Calculated properties

Task: estimate the r²SCAN+rVV10 result for InMe3 adsorbed on bare β-Si3N4(0001) (coverage 0.67 per nm², intact) (remark: not checked against measurements; partly dissociated, with a bond stretched by over 18%; the surface is metastable, as it has a lower form; at best metastable, as a reacted form is lower in r2SCAN+rVV10).
Answer: adsorption energy (negative if bound) -3.27 eV

Q: What does ωB97M-V//r²SCAN+rVV10 give for fluorinated α-Al2O3(0001) (15.3 bridging F/nm²) with adsorbed SiH2Cl2 (coverage 0.73 per nm², intact) (remark: not checked against measurements)?
A: The adsorption energy (negative if bound) is -0.30 eV.